| crystal | symmetry | method | result |
|---|---|---|---|
| orthorhombic As1 Ga5 P1 Sb3 | #44 | PBEsol | isotropic shear modulus μ (Hill approximation) 35.08 GPa; Young's modulus (Voigt–Reuss–Hill average) 87.89 GPa; Poisson's ratio νH in the Hill approximation 0.253; HV (empirical estimate) 5.297 GPa; longitudinal sound speed in the polycrystalline material 4.456 km/s; vt (polycrystal) 2.563 km/s |
| In2SnSe4 | C2/m | PBEsol | isotropic shear modulus μ (Hill approximation) 19.49 GPa; Young's modulus (Voigt–Reuss–Hill average) 50.73 GPa; Poisson's ratio νH in the Hill approximation 0.302; longitudinal sound speed in the polycrystalline material 3.409 km/s; vt (polycrystal) 1.817 km/s; elastic-constant Debye temperature TD 202.2 K |
| monoclinic Ca2 O3 Zn1 | #9 | PBEsol | isotropic shear modulus μ (Hill approximation) 18.07 GPa; Young's modulus (Voigt–Reuss–Hill average) 50.98 GPa; Poisson's ratio νH in the Hill approximation 0.410; longitudinal sound speed in the polycrystalline material 5.793 km/s; vt (polycrystal) 2.260 km/s |
| hexagonal Ag1 Rb1 S1 | #194 | PBEsol | isotropic shear modulus μ (Hill approximation) 20.19 GPa; Young's modulus (Voigt–Reuss–Hill average) 51.23 GPa; C11 90.31 GPa; C12 42.46 GPa; C13 15.29 GPa |
| monoclinic Mg1 O4 Sr1 | #5 | MACE-MPA-0 (machine-learned potential) | isotropic shear modulus μ (Hill approximation) 36.05 GPa; Young's modulus (Voigt–Reuss–Hill average) 95.62 GPa; Poisson's ratio νH in the Hill approximation 0.326; longitudinal sound speed in the polycrystalline material 6.036 km/s; vt (polycrystal) 3.066 km/s; elastic-constant Debye temperature TD 438.5 K |
| triclinic Cl3 F3 Ga1 Tl1 | #1 | PET-MAD-S 1.6 (machine-learned potential) | isotropic shear modulus μ (Hill approximation) 17.71 GPa; Young's modulus (Voigt–Reuss–Hill average) 43.34 GPa; maximum zone-centre phonon frequency ω_max of the modelled cell 525.5 cm⁻¹; energy relative to the composition-weighted average of TlGaF6 and TlGaCl6 in their R-3 forms 40.37 meV atom⁻¹; Poisson's ratio νH in the Hill approximation 0.224; longitudinal sound speed in the polycrystalline material 3.205 km/s |
| Sn6STe5 | C2/m | MACE-MPA-0 (machine-learned potential) | isotropic shear modulus μ (Hill approximation) 19.92 GPa; Young's modulus (Voigt–Reuss–Hill average) 51.14 GPa; Poisson's ratio νH in the Hill approximation 0.284; longitudinal sound speed in the polycrystalline material 3.291 km/s; vt (polycrystal) 1.808 km/s; elastic-constant Debye temperature TD 190.2 K |
| BaAl2TiO6 | R-3 | rigid-ion Morse (force field) | isotropic shear modulus μ (Hill approximation) 43.51 GPa; Young's modulus (Voigt–Reuss–Hill average) 113.6 GPa; C11 260.5 GPa; C12 97.63 GPa; C13 36.40 GPa; C33 113.2 GPa |